Computed values

MnAlSi (P4/nmm) by r2SCAN+rVV10 with the gap of HSE06, with independent particles => film's extinction coefficient k at 365 nm 1.50, film's refractive index n at 365 nm 4.93
monoclinic Ta<sub>8</sub>WRe<sub>3</sub>Au<sub>12</sub> (Pm, no. 6) by r2SCAN, with independent particles => film's extinction coefficient k at 365 nm 2.59, film's refractive index n at 365 nm 2.53
monoclinic ordered Sb<sub>2</sub>Se<sub>2.5</sub>S<sub>0.5</sub> (P2<sub>1</sub>/m, no. 11) by r2SCAN+rVV10 with the gap of HSE06, with independent particles => film's extinction coefficient k at 365 nm 3.00, film's refractive index n at 365 nm 3.89
rhombohedral SrLa<sub>3</sub>Al<sub>6</sub>Th<sub>4</sub>Si<sub>6</sub>O<sub>10</sub> (R3m, no. 160) by r2SCAN, with independent particles => film's extinction coefficient k at 365 nm 1.97, film's refractive index n at 365 nm 3.14
hexagonal Zr<sub>2</sub>AlN (P6<sub>3</sub>/mmc, no. 194) by r2SCAN, with independent particles => film's extinction coefficient k at 365 nm 2.62, film's refractive index n at 365 nm 1.98
C11b NbSi2 (I4/mmm) by r2SCAN, with independent particles => film's extinction coefficient k at 365 nm 2.33, film's refractive index n at 365 nm 3.69
tetragonal WGaSi (P4/nmm, no. 129) by r2SCAN, with independent particles => film's extinction coefficient k at 365 nm 2.09, film's refractive index n at 365 nm 3.66
hexagonal W<sub>3</sub>MoRe<sub>2</sub>C<sub>6</sub> (P-6, no. 174) by r2SCAN, with independent particles => film's extinction coefficient k at 365 nm 2.58, film's refractive index n at 365 nm 3.97
orthorhombic ReCoSi<sub>3</sub> (Pbcn, no. 60) by r2SCAN, with independent particles => film's extinction coefficient k at 365 nm 2.01, film's refractive index n at 365 nm 3.97
tetragonal Zr<sub>2</sub>OsPtSb<sub>2</sub> (P-4m2, no. 115) by r2SCAN with the gap of HSE06, with independent particles => film's extinction coefficient k at 365 nm 2.77, film's refractive index n at 365 nm 4.43
orthorhombic ScSe<sub>5</sub> (Cmcm, no. 63) by r2SCAN+rVV10, with independent particles => film's extinction coefficient k at 365 nm 1.27, film's refractive index n at 365 nm 1.93
orthorhombic Li<sub>2</sub>In<sub>2</sub>AlGe<sub>2</sub>As (Cmc2<sub>1</sub>, no. 36) by r2SCAN with the gap of HSE06, with independent particles => film's extinction coefficient k at 365 nm 3.00, film's refractive index n at 365 nm 3.75
cubic Ti<sub>2</sub>RhIr<sub>3</sub>Zn<sub>2</sub> (Pn-3m, no. 224) by r2SCAN, with independent particles => film's extinction coefficient k at 365 nm 3.47, film's refractive index n at 365 nm 3.97
trigonal Ca<sub>9</sub>Sn<sub>3</sub>N<sub>2</sub> (P-3m1, no. 164) by r2SCAN, with independent particles => film's extinction coefficient k at 365 nm 1.96, film's refractive index n at 365 nm 2.55
tetragonal Ir<sub>2</sub>TiAl (I4/mmm, no. 139) by r2SCAN, with independent particles => film's extinction coefficient k at 365 nm 2.80, film's refractive index n at 365 nm 4.22
trigonal MoAlGe (P3<sub>1</sub>12, no. 151) by r2SCAN, with independent particles => film's extinction coefficient k at 365 nm 2.35, film's refractive index n at 365 nm 3.87